[ωB97M-V/SMD//B3LYP-D4 with no outer waters] [CoF₂(H₂O)₄] in aqueous solution, quartet state, octahedral geometry: lowest Co–F WBI = 0.22, greatest Wiberg index W(Co–F) = 0.23, cobalt–water Wiberg bond order (WBO) = 0.13
[ωB97M-V/SMD//B3LYP-D4 with no outer waters] [CoF₅(OH)]³⁻ in aqueous solution, octahedral environment, total spin 2 (remark: a species may have a lower form): lowest Co–F WBI = 0.23, greatest Wiberg index W(Co–F) = 0.30, Co–hydroxido Wiberg BO = 0.46
[ωB97M-V/SMD//B3LYP-D4 with no outer waters] aqueous [CoF3(H2O)3], octahedral, singlet: lowest Co–F WBI = 0.38, greatest Wiberg index W(Co–F) = 0.44, lowest Co–OH2 Wiberg bond index = 0.28, max. WBI(Co–OH2) = 0.33